Simulation summary

[phonons at Γ and the response to a field (r2SCAN+rVV10)] Ga₂GeTe (I4̄2d), temperature: 300, carriers: electrons, doping: 19: static dielectric constant used in AMSET = 16.1, effective PO phonon energy ħω_PO = 23 meV
[phonons at Γ and the response to a field (r2SCAN)] chalcopyrite copper gallium telluride (I4̄2d), temperature: 600, bands: hse06, carriers: holes, doping: 19: static dielectric constant used in AMSET = 13.5, effective PO phonon energy ħω_PO = 25 meV
[phonons at Γ and the response to a field (r2SCAN)] Cu₂MgSiTe₄ (I4̄2m): static dielectric constant used in AMSET = 10.8, effective PO phonon energy ħω_PO = 32 meV
[phonons at Γ and the response to a field (r2SCAN+rVV10)] AlSiS (R-3m), temperature: 900, bands: hse06, carriers: electrons, doping: 19: static dielectric constant used in AMSET = 8.4, effective PO phonon energy ħω_PO = 50 meV
[phonons at Γ and the response to a field (r2SCAN)] MgZn₂P₂ (P3̄m1): static dielectric constant used in AMSET = 25.5, effective PO phonon energy ħω_PO = 39 meV
[phonons at Γ and the response to a field (r2SCAN+rVV10)] rhombohedral zinc indium sulfide (R3m): static dielectric constant used in AMSET = 11.9, effective PO phonon energy ħω_PO = 32 meV
[phonons at Γ and the response to a field (r2SCAN)] Cu2CdSiS4 (Pmn21): static dielectric constant used in AMSET = 9.2, effective PO phonon energy ħω_PO = 30 meV
[phonons at Γ and the response to a field (r2SCAN+rVV10)] SnGeO₃ (R3̄): static dielectric constant used in AMSET = 9.8, effective PO phonon energy ħω_PO = 67 meV